DFT results

At the r2SCAN+rVV10 level, a (100) slab of Ti4CoCu3 [I4mm, No. 107] (6.4 Å film) shows an electronic density of states near the Fermi level (within about 0.2 eV) of 0.831 states/eV per atom.
According to HSE06, Mn2Co3Ni3 [P4mm] (remark: doubtful: the cell isn't fully relaxed) has an electronic density of states near the Fermi level (within about 0.4 eV) of 0.241 states/eV per atom, a DOS spin polarization near E_F of -20.93 % and a maximum site-projected spin moment of 3.935 μ_B.
At the PBEsol level, CaSnTeO6 [P312, No. 149] shows a single-crystal elastic constant C13 of 53.69 GPa, a single-crystal elastic constant C33 of 105.7 GPa, a single-crystal elastic constant C44 of 42.88 GPa, a polycrystalline Poisson's ratio ν (Hill average) of 0.285, an aggregate compressional wave velocity V_P of 5.680 km/s and a transverse wave speed c_T in a polycrystalline solid of 3.114 km/s.
According to PBEsol, the neutral O interstitial in Ag14GaGe [Amm2, No. 38] (32-atom cell) has an electronic density of states near the Fermi level (within about 0.4 eV) of 0.275 states/eV per atom.
According to r2SCAN+SOC, Sc3Se2S [Immm, No. 71] has a theoretical E_gap of 0.00 eV.
At the OFR2 level, IrF4 [Fdd2, No. 43] shows a theoretical E_gap of 0.00 eV.
According to r2SCAN+D3(BJ), NaCN4H3O [Pmma] (remark: doubtful) has a hole eff. mass (directional harmonic avg.) of 1.685 m₀.
At the optPBE-vdW level, La3Zn2Sn2 [Immm] shows an electronic density of states near the Fermi level (within about 0.2 eV) of 0.860 states/eV per atom.